DFT results

Task: estimate the r2SCAN+rVV10 result for the band of the O-H stretch of weakly hydrogen-bonded OH bonded to Si (one mode per cell) at the reacting site before the step O-MoCl4* + SiH4 → O-MoHCl3* + SiH3Cl (earlier: MoCl5 binds at O-H and loses Cl as HCl) on α-cristobalite SiO2(101) with a single-silanol density of 4.9 nm⁻² (supercell cross-section 1.6 nm²) (remark: such values missed their lab check in r2SCAN+rVV10; rough for a hydrogen-bonded group).
Answer: anharmonic wavenumber ν̃_anh (Morse approximation) 3467 cm-1